NbAsS (Immm, #71)
functional: GGA-PBEsol
remark: without LO-TO splitting
highest optical phonon frequency at Γ: 320 cm^-1

Ti3MoCuNi (I4/mmm, #139)
functional: GGA-PBEsol
remark: without LO-TO splitting
highest optical phonon frequency at Γ: 292 cm^-1

Mg2Y2LuIn (P-3m1), +1.5% biaxial strain in the (0001) plane
functional: GGA-PBEsol
remark: without LO-TO splitting
highest optical phonon frequency at Γ: 241 cm^-1

MgO2 (Pa-3, #205), biaxial ε_∥ = -4.5%, (001) plane
functional: PBEsol+D3
remark: without LO-TO splitting
highest optical phonon frequency at Γ: 925 cm^-1